Calculated properties

formula, space group, case, method, remark, result
uncovered (0001) face of cobalt, -, "surface Co atom (bonded to H and 9 Co; level with the adsorbate-free surface's top heavy atom; one of 2 alike) beside reacted H2 (split into 2 × H (on Co)), adsorbed at an areal density of 1.19/nm²", r²SCAN ΔSCF on r²SCAN+rVV10 geometries, "its calibration, in a metal, may not carry over; other products may be lower; about the mean of a spin-split line", Co 2p3/2 core-electron binding energy (CEBE) from EF on a scale anchored to one measured line 778.36 eV
tantalum carbide, Fm-3m, Ru diffusing interstitially, PBEsol on r²SCAN geometries, not checked against measurements, "3D migration barrier 1.12 eV; solution energy at the highest saddle point, relative to bulk Ru 10.23 eV"
Co adatom formation via Co(CH₃N(CH₂)CH₂CH₂N(CH₃)CH₃)* → Co* + CH₃N(CH₂)CH₂CH₂N(CH₃)CH₃* on the Si-terminated (111) face of CoSi₂, -, -, rev-vdW-DF2, -, "Co-C bond length in the transition state (breaking bond) 2.78 angstrom; rigid-slab imaginary frequency at the first-order saddle point, given as a positive number 35 1/cm; q_ads(TS), net Bader charge -0.80 e; ZPE correction to Ea,fwd -0.08 eV"
"GaMe3 adsorbed on GaN(0001), with OH on three in four of the top Ga atoms and H2O on the rest", -, "molecular adsorption, coverage 0.95 nm⁻²", ωB97M-V//r²SCAN+rVV10, "not checked against measurements; the slab has an unscreened polarization field; the surface is metastable, as it has a lower form; a bond of the surface opens", binding energy to the surface (negative if bound) -0.83 eV
single N-for-Si substitution 5.4 Å under the terminating Sc plane of ScSi(010), -, "axes c < a < b, N relaxes off the site", rev-vdW-DF2, -, z(N) − z(top atoms of clean surface) -4.53 angstrom; N offset from the lattice site 0.86 angstrom; r(N–nearest Sc) 2.06 angstrom; AIM atomic charge q_N -1.73 e; greatest distance moved by a host atom 0.39 angstrom
reaction MoF₆(gas) + 3/2 SiH₄(gas) ⟶ Mo(solid) + 3/2 SiF₄(gas) + 3 H₂(gas), -, -, RPBE//rev-vdW-DF2, "this method missed its lab check, putting depositions too far uphill", electronic contribution to the reaction energy -5.81 eV; Gibbs free energy of reaction at 200 °C and 1 bar partial pressure of each gas -6.88 eV; Gibbs free energy of reaction at 300 °C and 1 bar partial pressure of each gas -7.08 eV; Gibbs free energy of reaction at 400 °C and 1 bar partial pressure of each gas -7.30 eV
an O vacancy with added Cl near the interface of amorphous HfO2 on amorphous In2O3, -, 1.3 Å into the amorphous In2O3 from interface 1, HSE06, one site in one model, "M_tot (spin) for charge state +1 0.00 μB; distance from the Cl atom to its nearest bonded neighbor, In, in the +1 charge state 2.4 angstrom; IAO charge of the Cl atom, charge state +1 -0.10 e"
reaction MgF(OH)(g) → Mg(OH)(g) + F(g), -, -, ωB97M-V//ωB97X-D3(BJ), not checked against measurements, bond cleavage energy at 0 K 6.07 eV
cadmium telluride, -, "H at an interstitial site, charge -1, C2v symmetry, local vibrational mode: the 3rd highest of 3, a bend or wag of H across its bonds to Cd and Cd", HSE06 at r²SCAN's lattice, -, "harmonic vibrational frequency (64-site supercell, single k-point) 556 1/cm"
gas-phase reaction Al(N(CH3)2)2(Me-amd) → Al(N(CH3)2)2 + Me-amd, -, "Me-amd: N,N'-dimethylacetamidinate", a collision-limit estimate on CCSD(T)//PBE0-D3(BJ) with Lindemann falloff, not checked against measurements; the program warned about an electronic state, decadic logarithm of the maximum rate coefficient in s⁻¹ at 300 °C in 100 Pa of N₂ -25.9
polar Pca2₁ HfO₂ containing La on 6.25% of cation sites together with compensating O-site vacancies on 1.56% of O sites, -, "(111)-oriented film at -2% biaxial strain, single Hf₃₀La₂O₆₃ special quasirandom structure", r²SCAN+rVV10, -, "volume/cation 33.07 Å³; mean polar displacement of the anions from their fluorite sites 0.285 angstrom; σin-plane, mean (+ tensile, − compressive) -7.9 GPa"
amorphous ternary oxide containing indium and zinc in a mole ratio of 1 to 3, -, "Zn atom (bonded to 4 O and 1 H; to 4 O without the defect; 1.90 Å from the defect) at interstitial H (charge -1; as H on metal; nearest metals Zn at 1.8 Å, Zn at 1.9 Å, In at 2.1 Å, Zn at 2.9 Å and Zn at 3.0 Å)", r2SCAN, "not checked against measurements; a learned potential made the glass; usually not the lowest form at this charge; without the cell's charged background, about 0.2 eV higher per unit of positive charge; with the core hole its sign may differ", initial-state Zn 1s core-level shift (CLS) from the mean Zn binding energy in the defect-free film -0.01 eV; initial-state Zn 1s core-level shift (CLS) from the same atom's binding energy in the pristine structure -0.06 eV
SiMe2(NMe2)2 adsorbed on bare monoclinic ZrO2(-111), -, "molecular adsorption, coverage 0.75 nm⁻²", rev-vdW-DF2//r²SCAN+rVV10, not checked against measurements, binding energy to the surface (negative if bound) -1.53 eV
aluminum nitride, -, "Li substitutional on Al, defect charge -2, concentration 1e20 cm⁻³, carrier-phonon scattering not included", HSE06 (partly with r²SCAN force constants) + T-matrix and Boltzmann transport, the same calculation in r2SCAN missed its lab check on dopants that give free carriers; the defect's scattering is probably a little low, "κL (⊥ c, 300 K) 228 W m-1 K-1; lattice thermal conductivity along the c axis at 300 K 206 W m-1 K-1"
bare Ru(0001), -, "AlCl3 adsorbed on a full inhibitor layer of (dimethylamino)trimethylsilane (bound by SiMe3(NMe2) → SiC5H14N* + ½ H2; 1.9 per nm²), 1.57 nm² cell", transition-state theory on rev-vdW-DF2//r²SCAN+rVV10, "not checked against measurements; the inhibitors move aside, over an unknown barrier; with estimated vibrations", Arrhenius activation energy for molecular desorption (250 °C) 1.19 eV; log10 of the first-order rate constant for molecular desorption in s⁻¹ at 150 °C 2.4; log10 of the first-order rate constant for molecular desorption in s⁻¹ at 250 °C 5.1; log10 of the first-order rate constant for molecular desorption in s⁻¹ at 350 °C 6.9
"SnO₂(110) (rutile, fluorinated, F coverage 9.3 nm⁻²)", -, "top Sn atom (originally bonded to 5 O and 1 F) carrying 3 H (the surface has 3 F fewer), surface area of 1.29 nm² per cell", r²SCAN+rVV10, a state may be metastable; sensitive to the slab's thickness, QTAIM charge of the Sn atom 1.67 e; total net charge on the ligands (Bader) -0.87 e; Δz of the Sn atom (positive outward) 2.24 angstrom; bond length from the Sn atom to its nearest bonded surface atom 2.11 angstrom; number of unbroken bonds between the Sn atom and the surface 1
"H-doped ZnO (P63mc, 2.08% of O sites substituted, 8.8×10²⁰ cm⁻³)", -, "regular array of uncharged dopant atoms, r2SCAN-optimized cell of the undoped host, site point group 3m, spin-orbit effects omitted", LAK on r²SCAN geometries, "the same calculation in HSE06 missed its lab check; another form is close in energy, and other methods may prefer it", "optical effective mass along the c axis (undoped host, rigid bands, same electron concentration) 0.427 m₀; Drude effective mass transverse to the c axis of the dopant-free host with the same number of electrons in rigid bands 0.443 m₀"
bare Cu(111), -, "ordered monolayer of the phosphonic acid C4H11O3P (R-PO(OH)2 → RPO3H* + ½ H2, R = butyl), 3.64 molecules per nm², 1 per cell", rev-vdW-DF2, this kind of calculation missed its lab check, "SAM thickness (uncoated surface's top atom to molecules' top atom, H atoms excluded) 6.4 angstrom"
amorphous ternary oxide containing gallium and zinc in a mole ratio of 1 to 5, -, "O vacancy (charge +1; the missing O was bonded to 5 Zn; nearest metals Zn at 2.2 Å, Zn at 2.2 Å, Zn at 2.3 Å, Zn at 2.4 Å and Zn at 2.7 Å)", r2SCAN, not checked against measurements; a learned potential made the glass; it may ionize in a larger cell; this form is never the stable one in HSE06, "rms EPR linewidth ΔB_rms (whole pattern, In, Ga and H hyperfine structure) 2.5 mT; RMS field spread σB of the whole In, Ga and H EPR hyperfine pattern about its center of gravity (largest single-nucleus contribution excluded) 1.5 mT; participation ratio P of the spin distribution (~150-atom cell, whole cell = 1) 0.092"
ethylcyclopentadienyl (EtCp) adlayer on Ir(111), -, in-plane cell area 1.03 nm², rev-vdW-DF2, "a forced packing, past saturation", Φ at 3.9 adsorbates per nm² 3.57 eV; layer-averaged Bader charge of the adsorbates at a surface density of 3.9 nm⁻² -0.24 e
adsorbed SiH₃SiHSiH₃ on Si-terminated tetragonal WSi₂(112), -, -, optB88-vdW//rev-vdW-DF2, the same calculation in rev-vdW-DF2 missed its lab check, E_form using SiH₄ gas and H₂ gas as references -1.16 eV
CH₃N(CH)CH₂CN(CH₃)CH₃* → CH₃N(C)CH₂CN(CH₃)CH₃* + H* on Ni(111), -, -, optB88-vdW//rev-vdW-DF2, the same calculation in rev-vdW-DF2 missed its lab check, reaction barrier measured from the adsorbed reactant 0.36 eV
glassy Ga₂O₃, -, "O atom (of a hydroxyl; neighbours Ga at 2.00 Å (which has 6 O), Ga at 2.00 Å (5 O), Ga at 2.32 Å (5 O); H at 1.006 Å; 1.01 Å from the defect) at interstitial H (charge +1; as a hydroxyl; nearest metals Ga at 2.4 Å, Ga at 2.5 Å, Ga at 2.6 Å, Ga at 2.6 Å and Ga at 2.7 Å)", HSE06 on r²SCAN geometries, such values missed their lab check; a learned potential made the glass, C_Q(¹⁷O) -3.15 MHz; EFG asymmetry parameter η 0.33
the gas-phase dissociation GaClBr2 → GaClBr + Br, -, -, B2GP-PLYP-D3(BJ)//ωB97X-D3(BJ), not checked against measurements, bond cleavage energy at 0 K 3.52 eV